DFT results

crystal  space group  system  method  remark  result
Hf2CN  R3m  substitutional Si impurity at the C site (Si_C), 1 of 7 replaced  MS0  -  density of states within about 0.4 eV of the Fermi level 0.303 states/eV per atom
nevskite (BiSe)  P-3m1  Si substituting for Bi (site 2 of 3), 5.56% Si  r2SCAN+rVV10  doubtful: the moment doesn't fit the electron count, so bands are partly filled on this k-mesh  computed gap between filled and empty levels 0.000 eV